Calculated properties

crystal; space group; system; functional; remark; result
Cu; Fm-3m, #225; step along [1-10] on the (110) surface, unreconstructed, one layer high, from the vicinal (9 9 -1) surface with terraces 16.1 Å wide, mean over the Cu atoms with 11 neighbours within 3.03 Å; PBEsol; -; "z − z_bulk (z along the outward normal of the vicinal surface) 0.04 Å; average relative bond-length change Δd/d_bulk -0.4 %; occupied d-band center relative to the Fermi level -2.81 eV"
RuAl; Pm-3m; step along [010] on the Al-ended (100) surface, unreconstructed, one layer high, from the vicinal (301) surface with terraces 8.9 Å wide, lowest-energy edge termination in PBEsol at midway chemical potentials, whose least coordinated atom is Al with 6 neighbours, with 0.5 more Al atoms per period than the crystal and its terraces would have, for the Ru atom with 12 neighbours within 3.09 Å; PBEsol; -; "z − z_bulk (z along the outward normal of the vicinal surface) 0.09 Å; average relative bond-length change Δd/d_bulk -0.4 %; occupied d-band center relative to the Fermi level -2.48 eV"
Ir; Fm-3m, #225; step along [011] on the (100) surface, unreconstructed, one layer high, from the vicinal (11 -1 1) surface with terraces 14.9 Å wide, mean over the Ir atoms with 8 neighbours within 3.25 Å; PBEsol; -; "z − z_bulk (z along the outward normal of the vicinal surface) -0.10 Å; average relative bond-length change Δd/d_bulk -1.5 %; occupied d-band center relative to the Fermi level -2.97 eV"
MoSi2(101) slab; I4/mmm, #139; C11b structure, 17.8 Å slab, relaxed in the 1×1 cell, cut between atomic planes 0.98 Å apart, with Si outermost on both sides, for the Mo atom 0.89 Å below the outermost atom; r2SCAN; -; "vertical shift from the bulk lattice site (positive towards the vacuum) -0.07 Å; magnitude of the lateral shift from the unrelaxed bulk position 0.06 Å; QTAIM atomic charge 0.17 e; shortest molybdenum-silicon distance 2.546 Å"
NiAl; Pm-3m; step along [010] on the Al-ended (100) surface, unreconstructed, one layer high, from the vicinal (201) surface with terraces 5.7 Å wide, second lowest-energy edge termination in PBEsol at midway chemical potentials, whose least coordinated atom is Al with 6 neighbours, with 0.5 more Al atoms per period than the crystal and its terraces would have, for the Al atom with 9 neighbours within 2.98 Å; PBEsol; -; "z − z_bulk (z along the outward normal of the vicinal surface) 0.00 Å; average relative bond-length change Δd/d_bulk 0.9 %"
SiC; P63mc; (10-11) surface, 4H polytype, 15.5 Å slab, relaxed in the 1×1 cell, cut between atomic planes 0.48 Å apart, with Si outermost on one side and C on the other, on the side cut with C outermost, for the outermost C atom; r2SCAN; may depend on the slab's thickness; "vertical shift from the bulk lattice site (positive towards the vacuum) -0.05 Å; magnitude of the lateral shift from the unrelaxed bulk position 0.95 Å; QTAIM atomic charge -2.00 e; shortest carbon-silicon distance 1.833 Å; local magnetic moment 0.47 μ_B"
TiN; Fm-3m, #225; step along [010] on the (100) surface, unreconstructed, one layer high, from the vicinal (601) surface with terraces 12.6 Å wide, mean over the N atoms with 5 neighbours within 2.53 Å; PBEsol; -; "z − z_bulk (z along the outward normal of the vicinal surface) 0.04 Å; average relative bond-length change Δd/d_bulk -0.2 %"